DFT results

When Ba2LaTaO6 [R-3] (+1.5% strain along [1-100], no Poisson relaxation) is calculated with DFT (r2SCAN), the ΔE vs. the undeformed cell is 1.781 meV per atom and the uniaxial stress (+ tensile, − compressive) is 2.894 GPa.
We ran DFT (PBEsol) on pre-perovskite PbTiO3 (-3.6% strain along [001], no Poisson relaxation) and found that its ΔE vs. the undeformed cell is 13.65 meV per atom and its uniaxial stress (+ tensile, − compressive) is -8.220 GPa.
We ran MEAM (force field) on Fe3Co2Ni7 [C2] (+2% biaxial strain parallel to (001), zero out-of-plane strain) and found that its ΔE vs. the undeformed cell is 12.18 meV per atom and its half-trace of the in-plane stress tensor (compression negative) is 8.184 GPa.
We ran DFT (PBEsol) on Ag4SnSiS2Te4 [Cm] (+1.2% [010] uniaxial strain) and found that its ΔE vs. the undeformed cell is 0.382 meV per atom and its uniaxial stress (+ tensile, − compressive) is 0.412 GPa.